Simulation summary

compound	space group	system	theory	density of states within about 0.2 eV of the Fermi level [states/eV per atom]
intermetallic Ni₂AuZn	Pmmn, orthorhombic	-	DFT-LDA	0.866
Sc2WBiO8	Cmmm	(010) surface, 3.4 Å film	TASK	0.078
intermetallic SrPdNiZn	R3m, rhombohedral	(112̄0) facet, 4.3 Å thick film	DFT (r2SCAN)	0.584
Cu5Al4	I4/mmm	(110) surface, 16.7 Å film	DFT (r2SCAN)	0.328
intermetallic MgPtIn	F4̄3m, cubic	(110) facet, 13.4 Å thick film	DFT (r2SCAN)	0.498
intermetallic Ta₆Nb	C2/m, monoclinic	(100) facet, 15.4 Å thick film	BEEF-vdW	1.294
intermetallic Ti₃Mo₂	R3̄m, rhombohedral	-	r2SCAN+SOC	1.181
NbPt	-	(100) film, about 9 Å thick	SCAN+rVV10	0.950